DFT results

| formula | symmetry | case | functional | workfunction [eV] |
|---|---|---|---|---|
| CuZrSiAs | P4/nmm | (100) surface plane, 5.5 Å film | LDA | 4.58 |